r2SCAN gives rhombohedral CaCuF<sub>6</sub>Li (space group R-3) a density of 3.37 g/cm³, an energy above competing phases of 48 meV/atom and a cohesive energy of 4.25 eV/atom.
r2SCAN predicts that orthorhombic Co<sub>7</sub>FeMn<sub>4</sub>Si<sub>4</sub> (space group Amm2) has a density of 7.66 g/cm³, an energy above competing phases of 20 meV/atom, a cohesive energy of 4.78 eV/atom and a states at Fermi level of 0.34 per eV per atom.
r2SCAN predicts that monoclinic CrCsN<sub>2</sub>Na (space group C2/m) has a density of 4.27 g/cm³, an energy above competing phases of 32 meV/atom and a cohesive energy of 3.41 eV/atom.
PBE predicts that γ-CsPbI3 (space group Pnma) has a density of 4.76 g/cm³, an energy above competing phases of 10 meV/atom and a cohesive energy of 2.56 eV/atom.
r2SCAN predicts that monoclinic Au<sub>4</sub>CsCu<sub>3</sub>Mn (space group Cm) has a density of 10.33 g/cm³, an energy above competing phases of 94 meV/atom, a cohesive energy of 3.37 eV/atom and a states at Fermi level of 0.28 per eV per atom.
r2SCAN gives NaScSe2 (space group Cmmm) a density of 4.13 g/cm³, an energy above competing phases of 34 meV/atom and a cohesive energy of 4.35 eV/atom.
r²SCAN+D3 gives trigonal (H<sub>3</sub>O)MgF<sub>3</sub>·6H<sub>2</sub>O (space group P31c) a density of 1.66 g/cm³ and an energy above competing phases of 21 meV/atom.
r2SCAN gives monoclinic CoO<sub>4</sub>V (space group P2/c) (ISPIN = 1) a density of 5.37 g/cm³ and a cohesive energy of 5.41 eV/atom.
r²SCAN+rVV10 predicts that rhombohedral NbSe<sub>4</sub>Ti (space group R3m) has a density of 5.69 g/cm³, a cohesive energy of 4.90 eV/atom and a states at Fermi level of 0.319 per eV per atom.
r²SCAN+D4 predicts that triclinic C<sub>6</sub>S<sub>8</sub> (space group P-1) has a density of 2.02 g/cm³ and an energy above competing phases of 353 meV/atom.
PBE predicts that trigonal Eu<sub>2</sub>I<sub>2</sub>Mn<sub>2</sub>S<sub>3</sub> (space group P-3m1) has a density of 5.16 g/cm³, a cohesive energy of 3.81 eV/atom and a states at Fermi level of 0.326 per eV per atom.
r²SCAN+U predicts that Na3MnFe2O6 (space group P-1) has a density of 4.32 g/cm³ and an energy above competing phases of 10 meV/atom.
PBE predicts that cubic Ag<sub>2</sub>MgNd (space group Fm-3m) has a density of 6.95 g/cm³, an energy above competing phases of 0 meV/atom and a states at Fermi level of 1.06 per eV per atom.
r²SCAN+D4 gives hexagonal BCl<sub>3</sub> (space group P6<sub>3</sub>/m) a density of 1.88 g/cm³ and an energy above competing phases of -359 meV/atom. As measured, BCl3 (hexagonal, P63) has a density of 1.8 g/cm³ (calculated from unit cell).
PBE predicts that orthorhombic BCCr<sub>3</sub> (space group Cmcm) has a density of 6.45 g/cm³, an energy above competing phases of 38 meV/atom, a cohesive energy of 5.54 eV/atom and a states at Fermi level of 0.82 per eV per atom.
r2SCAN predicts that LaAuBiSb (space group P4/nmm) has a density of 10.07 g/cm³, an energy above competing phases of 57 meV/atom, a cohesive energy of 3.86 eV/atom and a states at Fermi level of 0.20 per eV per atom.
r²SCAN+rVV10 predicts that triclinic FeH<sub>2</sub>NiO<sub>4</sub> (space group P1) has a density of 4.86 g/cm³, an energy above competing phases of 16 meV/atom and a cohesive energy of 4.52 eV/atom.
r2SCAN gives orthorhombic H<sub>6</sub>Ni<sub>2</sub>ScV (space group Amm2) a density of 5.11 g/cm³, a cohesive energy of 3.52 eV/atom and a states at Fermi level of 0.20 per eV per atom.
r²SCAN+rVV10 predicts that monoclinic O<sub>4</sub>Pb<sub>2</sub>Si (space group C2) has a density of 6.22 g/cm³ and a cohesive energy of 5.21 eV/atom. Experiment gives O4Pb2Si (P2/m) a density of 7.6 g/cm³.
r2SCAN predicts that tetragonal AlAuMn (space group I4mm) has a density of 9.95 g/cm³, an energy above competing phases of 139 meV/atom, a cohesive energy of 3.69 eV/atom and a states at Fermi level of 0.42 per eV per atom.
r2SCAN predicts that BaNi2Sb4 (space group I4/mmm) has a density of 6.35 g/cm³, an energy above competing phases of 183 meV/atom, a cohesive energy of 3.42 eV/atom and a states at Fermi level of 0.42 per eV per atom.
r2SCAN gives orthorhombic CeIrSi (space group Pnma) a density of 10.77 g/cm³, a cohesive energy of 6.28 eV/atom and a states at Fermi level of 0.53 per eV per atom.
r2SCAN predicts that tetragonal LaMn<sub>2</sub>N<sub>2</sub> (space group I4/mmm) has a density of 7.01 g/cm³, a cohesive energy of 4.66 eV/atom and a states at Fermi level of 0.458 per eV per atom.
PBE gives cubic MoNbTi<sub>2</sub> (space group Fm-3m) a density of 7.11 g/cm³, an energy above competing phases of 86 meV/atom, a cohesive energy of 5.93 eV/atom and a states at Fermi level of 2.03 per eV per atom.
r2SCAN gives monoclinic Fe<sub>4</sub>NiP (space group C2/m) a density of 7.73 g/cm³, an energy above competing phases of 110 meV/atom, a cohesive energy of 4.56 eV/atom and a states at Fermi level of 0.55 per eV per atom.
r2SCAN predicts that cubic Cs<sub>2</sub>F<sub>6</sub>GaRb (space group Fm-3m) has a density of 4.63 g/cm³, an energy above competing phases of -34 meV/atom and a cohesive energy of 4.09 eV/atom.
PBE predicts that A15 AlNb<sub>3</sub> has a density of 7.24 g/cm³, a cohesive energy of 6.28 eV/atom and a states at Fermi level of 1.75 per eV per atom. Experimentally, AlNb3 (Pm-3n) has a density of 7.3 g/cm³ (A15).
r²SCAN+rVV10 predicts that cubic Ga<sub>3</sub>Ge<sub>4</sub>Pt<sub>3</sub> (space group Im-3m) (ISPIN = 1) has a density of 10.63 g/cm³, a cohesive energy of 4.72 eV/atom and a states at Fermi level of 0.24 per eV per atom.
r²SCAN+rVV10 predicts that monoclinic HfSeTe (space group C2/m) has a density of 7.53 g/cm³, an energy above competing phases of 4 meV/atom and a cohesive energy of 5.22 eV/atom.
PBE gives rhombohedral AlCuF<sub>6</sub> (space group R32) a density of 3.85 g/cm³, an energy above competing phases of 50 meV/atom and a cohesive energy of 4.13 eV/atom.
r2SCAN predicts that rhombohedral ClLi<sub>3</sub>S (space group R3m) has a density of 1.68 g/cm³, an energy above competing phases of 25 meV/atom and a cohesive energy of 3.51 eV/atom.
r²SCAN+rVV10 predicts that monoclinic F<sub>3</sub>O<sub>2</sub>SnTa (space group P2<sub>1</sub>/m) (ISPIN = 1) has a density of 5.99 g/cm³ and a cohesive energy of 5.72 eV/atom.